Crystal	Space group	System	Functional	Result
WSi2C3	Imm2	(100)-oriented surface, thickness t = 4.6 Å	DFT (r2SCAN)	mean distance to the closest neighbouring atom 1.854 Å; vertical distance between the film's topmost and bottommost nuclei 3.252 Å; shortest interatomic contact 1.802 Å
CuAl8	-	film, in (100) orientation,, film thickness ~8 Å, {110}-oriented with respect to the parent cubic axes, Ga in place of the outermost Al	DFT (PBEsol)	mean distance to the closest neighbouring atom 2.630 Å; thickness between the outermost atoms 6.771 Å; minimum distance d_min from a substitution site to any atom in the rest of the slab 2.677 Å
Y5NiAu4	P4/mmm	(101)-oriented surface, thickness t = 3.4 Å	DFT (r2SCAN)	mean distance to the closest neighbouring atom 2.703 Å; vertical distance between the film's topmost and bottommost nuclei 2.688 Å; shortest interatomic contact 2.534 Å
beta-dicobalt diphosphate	-	(110)-oriented surface, thickness t = 15.0 Å	hybrid DFT (HSE06)	mean distance to the closest neighbouring atom 1.620 Å; vertical distance between the film's topmost and bottommost nuclei 14.13 Å; shortest interatomic contact 1.510 Å